r2SCAN meta-GGA gives Ca$_{3}$FeN$_{3}$ (P6$_{3}$/m) (calculated at 300 K) a frequency at 50% cumulative lattice thermal conductivity for 100 nm grains of 99 cm^-1 and a frequency at 90% cumulative lattice thermal conductivity for 100 nm grains of 211 cm^-1.
r2SCAN meta-GGA gives niobium gallium carbide (Nb$_{2}$GaC) (R3m) an electron-phonon resistivity at 300 K of 20 μΩ-cm.